Simulation summary

rhombohedral BaB2VO6 in R-3, substitutional Be impurity at the B site (Be_B), sublattice concentration 1/8 / DFT (r2SCAN) / cell parameter a: 5.016 Å / unit-cell parameter c: 16.31 Å / average bond length at the dopant site (3 nearest neighbors): 1.515 Å / relative variation of the volume per atom: 0.514 %
orthorhombic BaEuH2Cl2 in Imma / DFT (r2SCAN) / formation energy: -1.81 eV/atom
MnAu3, (0001) surface slab, thickness ≈ 9 Å, Pd substituted for the outermost Au / hybrid DFT (HSE06) / maximum atom-resolved spin moment: 4.628 μ_B
Heusler ZrCo2Al / EAM (force field) / cell volume per atom: 14.9 A^3/atom